| Formula | System | Theory | Remark | Result |
|---|---|---|---|---|
| Cl-covered Si(001)-2×1 with rebonded SB steps | reaction SiH4(g) + Cl* → SiH3* + HCl(g) (exchange with a surface group; the two bonds swap partners) at a surface Si atom that is rebonded to a step, 4.73 nm² cell | transition-state theory on ωB97M-V//r²SCAN+rVV10 | not checked against measurements | log10 of the rate constant of crossing the barrier in s⁻¹ (from the adsorbed state, 800 °C) 3.1 |
| amorphous SiO$_{2}$ with 4.1×10¹⁴ OH/cm² | reaction O-Si(nPr)Cl2* + H2O → O-Si(nPr)Cl(OH)* + HCl (co-reactant's ligand exchange; following O-H* + Si(nPr)Cl3 → O-Si(nPr)Cl2* + HCl; the grafted Si is bonded to one O of the surface), 1.45 nm² simulation cell | transition-state theory on rev-vdW-DF2//r²SCAN+rVV10 | r2SCAN+rVV10 missed its lab check on barriers; a lower path may exist; one patch of a glass that a learned potential made | log10 of the rate constant of crossing the barrier in s⁻¹ (from the adsorbed state, 300 °C) 4.7; log10 of the rate constant of crossing the barrier in s⁻¹ (from the adsorbed state, 400 °C) 5.7 |